When C2H10BN (P21/c) (at 1.5 GPa) is calculated with AK13, the calculated band-gap energy is 9.60 eV.
When rhombohedral Ba3NiO4 (R-3c, #167) (+2% [0001] uniaxial strain) is calculated with SOGGA11-X, the calculated band-gap energy is 5.92 eV.
When orthorhombic carbon ditelluride (CTe2) (Pbcn, #60) is calculated with HSE06+D3(BJ) (remark: doubtful: it includes the strain energy of another functional's geometry), the formation enthalpy is 1.31 eV atom⁻¹.
We ran r2SCAN+rVV10 on cubic arsenic(II) sulfide (AsS) (Fm-3m, #225) (remark: doubtful: it includes the strain energy of another functional's geometry) and found that its E − E(C2/c) is 404.2 meV per atom.